Simulation summary

[r2SCAN+rVV10] polar orthorhombic (Pca21) Hf0.5Zr0.5O2 with Al on 6.25% of the cation sites and Ta on 6.25% of the cation sites, (001) film at 0% biaxial strain, one quasi-random Hf14Zr14Al2Ta2O64 cell: ECN of Ta = 6.5, d_mean(Ta), bond length = 2.037 Å, ECN of O = 3.3, d_mean(O), bond length = 2.111 Å
[r2SCAN+rVV10] tetragonal polymorph of Hf0.5Zr0.5O2 (P42/nmc) with 3.12% of its cation sites taken by Mg and 6.25% by Ta, stress-free, one quasi-random Zr15Hf14Ta2MgO64 cell (remark: the tetragonal cell is distorted, and is tetragonal only on average; the atoms moved further after the cell was relaxed, which leaves some stress): ECN of Ta = 5.6, d_mean(Ta), bond length = 1.990 Å, ECN of Hf = 6.6, d_mean(Hf), bond length = 2.130 Å, ECN of Zr = 6.6, d_mean(Zr), bond length = 2.145 Å
[r2SCAN+rVV10] antipolar orthorhombic (Pbca) ZrO2 with Ca on 6.25% of the cation sites and Ta on 12.5% of the cation sites, stress-free, one quasi-random Zr26Ta4Ca2O64 cell: ECN of Ta = 6.6, d_mean(Ta), bond length = 2.046 Å, ECN of Zr = 6.7, d_mean(Zr), bond length = 2.146 Å, ECN of Ca = 6.8, d_mean(Ca), bond length = 2.300 Å